formula & space group & functional & result \\
\hline
ScTiIn & Cmcm & r2SCAN & number of electrons in occupied 5p states per In atom 2.7; band center ε_5p − E$_F$ of occupied In states -2.14 eV \\
Co1 Na1 O6 Sr3 & #167 & HSE06 & highest Co on-site moment magnitude within atom-centered spheres 1.90 μ_B \\
Au1 Co1 Sc4 & #15 & r2SCAN & incompressibility 78 GPa \\
C1 S3 Se3 Y8 & #166 & r2SCAN & Fermi-level density of states 0.43 per eV per atom \\
CsLi2Sb & Pmmn & r²SCAN+rVV10 & avg. Bader charge (Cs) 0.68 e; avg. Bader charge (Li) 0.85 e; avg. Bader charge (Sb) -2.39 e \\
C4 Ce8 O3 & #12 & r2SCAN & ω$_p$ 2.71 eV; root-mean-square Fermi velocity 2.30 ×10⁵ m/s; ρ$_{0λ}$ product 21.5 ×10⁻¹⁶ Ω m²; minimum plasma energy ħω_p 2.68 eV; Drude plasma energy (maximum over directions) 2.75 eV; resistivity–mean free path product along the best axis 21.0 ×10⁻¹⁶ Ω m² \\
As2 La6 Si1 Te3 & #12 & r²SCAN+rVV10 & volume per atom 31.8 Å3/atom \\
K4PbNp3O12 & Im-3m & r²SCAN+U & energy above the convex hull 1 meV per atom; density ρ 6.49 g/cm³ \\